## reaction FeBr(CO)2(g) + e⁻ → Fe(CO)2⁻(g) + Br(g)
B2GP-PLYP-D3(BJ)//ωB97X-D3(BJ) results
remark: not checked against measurements; a ground state's spin is unsure; spin-contaminated
thermochemical reaction threshold ΔE(0 K): 2.81 eV

## ion-pair production in the gas phase (e + TiCl(NH3) → NH3⁺ + TiCl⁻ + e)
PBE0-D3(BJ)//ωB97X-D3(BJ) results
remark: not checked against measurements; a ground state's spin is unsure
thermochemical reaction threshold ΔE(0 K): 10.15 eV

## gas-phase dissociative ionization e⁻ + SiMe2I2 → SiMeI2⁺ + CH3 + 2 e⁻
B2GP-PLYP-D3(BJ)//ωB97X-D3(BJ) results
remark: not checked against measurements
thermochemical reaction threshold ΔE(0 K): 10.59 eV

## e + TaCl4(NC4H8) → NC4H8 + TaCl4+ + 2e (dissociative ionization, gas phase), ligand: pyrrolidino
r²SCAN-D4//ωB97X-D3(BJ) results
remark: not checked against measurements
thermochemical reaction threshold ΔE(0 K): 10.25 eV

## gas-phase electron-impact dissociative ionization SiH2(CF3) + e⁻ → CF3⁺ + SiH2 + 2e⁻
ωB97M-V//ωB97X-D3(BJ) results
remark: not checked against measurements
thermochemical reaction threshold ΔE(0 K): 11.47 eV

## the gas-phase dissociative ionization e⁻ + MoOCl(NMe2) → MoCl(NMe2)⁺ + O + 2 e⁻
CCSD(T)//ωB97X-D3(BJ) results
remark: not checked against measurements; some of this molecule's thresholds have a large triples correction; a ground state's spin is unsure
thermochemical reaction threshold ΔE(0 K): 13.51 eV

## gas-phase dissociative ionization e⁻ + Si(iBu)Cl2 → SiCl2 + iBu⁺ (rearranged) + 2 e⁻
B2GP-PLYP-D3(BJ)//ωB97X-D3(BJ) results
remark: not checked against measurements
thermochemical reaction threshold ΔE(0 K): 8.44 eV

## reaction CH2FO(g) + e⁻ → CH2F⁻(g) + O(g), parent molecule: fluoromethoxy radical
ωB97M-V//ωB97X-D3(BJ) results
remark: not checked against measurements
thermochemical reaction threshold ΔE(0 K): 4.22 eV

## the gas-phase dissociative ionization e⁻ + MgH(NMe2) → MgH⁺ + NMe2 + 2 e⁻
r²SCAN-D4//ωB97X-D3(BJ) results
remark: not checked against measurements
thermochemical reaction threshold ΔE(0 K): 9.71 eV

## gas-phase dissociative ionization e⁻ + Ta(NEtMe) → Ta⁺ + NEtMe + 2 e⁻
CCSD(T)//ωB97X-D3(BJ) results
remark: not checked against measurements; an atom's spin-orbit lowering may be too small
thermochemical reaction threshold ΔE(0 K): 11.17 eV

## gas-phase dissociative electron attachment e⁻ + CoCp(CO) → Co(CO)⁻ + Cp
PBE0-D3(BJ)//ωB97X-D3(BJ) results
remark: not checked against measurements
thermochemical reaction threshold ΔE(0 K): 3.04 eV

## gas-phase electron-impact dissociative ionization SbOBr2 + e⁻ → Br⁺ + SbOBr + 2e⁻
CCSD(T)//ωB97X-D3(BJ) results
remark: not checked against measurements
thermochemical reaction threshold ΔE(0 K): 12.67 eV

## gas-phase dissociative ionization e⁻ + NbF4(NHMe) → NbF3(NHMe)⁺ + F + 2 e⁻
r²SCAN-D4//ωB97X-D3(BJ) results
remark: not checked against measurements
thermochemical reaction threshold ΔE(0 K): 12.49 eV

## gas-phase dissociative electron attachment e⁻ + NiF(dmap) → Ni(dmap) + F⁻, dmap: 1-dimethylamino-2-propoxo
ωB97M-V//ωB97X-D3(BJ) results
remark: not checked against measurements
thermochemical reaction threshold ΔE(0 K): 1.95 eV

## gas-phase dissociative ionization e⁻ + FeCpCl(CO) → FeCl(CO)⁺ + Cp + 2 e⁻
ωB97M-V//ωB97X-D3(BJ) results
remark: not checked against measurements; a ground state's spin is unsure
thermochemical reaction threshold ΔE(0 K): 10.60 eV

## reaction SiH3I(g) + e⁻ → SiH2I(g) + H⁻(g)
r²SCAN-D4//ωB97X-D3(BJ) results
remark: not checked against measurements
thermochemical reaction threshold ΔE(0 K): 2.92 eV

## gas-phase ion-pair formation e⁻ + IrCp(CO)(OH2) → Ir(CO)(OH2)⁺ + Cp⁻ + e⁻
ωB97M-V//ωB97X-D3(BJ) results
remark: not checked against measurements
thermochemical reaction threshold ΔE(0 K): 8.60 eV

## gas-phase electron-impact dissociative ionization SiFI2 + e⁻ → F⁺ + SiI2 + 2e⁻
r²SCAN-D4//ωB97X-D3(BJ) results
remark: not checked against measurements
thermochemical reaction threshold ΔE(0 K): 22.43 eV

## the gas-phase dissociative electron attachment e⁻ + BMe2(OSiH3) → BMe2 + SiH3O⁻
ωB97M-V//ωB97X-D3(BJ) results
remark: not checked against measurements
thermochemical reaction threshold ΔE(0 K): 3.28 eV

## gas-phase dissociative ionization e⁻ + Al(EtCp)Me2 → Al(EtCp)Me + CH3⁺ + 2 e⁻
ωB97M-V//ωB97X-D3(BJ) results
remark: not checked against measurements
thermochemical reaction threshold ΔE(0 K): 13.14 eV

## gas-phase electron-impact dissociative ionization SnF2 + e⁻ → F⁺ + SnF + 2e⁻
B2GP-PLYP-D3(BJ)//ωB97X-D3(BJ) results
remark: not checked against measurements
thermochemical reaction threshold ΔE(0 K): 22.58 eV

## gas-phase dissociative ionization e⁻ + Si(NH2)(NMe2)3 → Si(NH2)(NMe2)2 + NMe2⁺ + 2 e⁻
r²SCAN-D4//ωB97X-D3(BJ) results
remark: not checked against measurements; a ground state's spin is unsure; the ion is taken intact, though it has a lower isomer
thermochemical reaction threshold ΔE(0 K): 12.44 eV

## reaction AlH(OSiH3)(g) + e⁻ → Al(OSiH3)(g) + H⁻(g)
B2GP-PLYP-D3(BJ)//ωB97X-D3(BJ) results
remark: not checked against measurements
thermochemical reaction threshold ΔE(0 K): 0.89 eV

## reaction TaF4(NCO)(g) + e⁻ → TaF3(NCO)⁻(g) + F(g)
ωB97M-V//ωB97X-D3(BJ) results
remark: not checked against measurements
thermochemical reaction threshold ΔE(0 K): 3.90 eV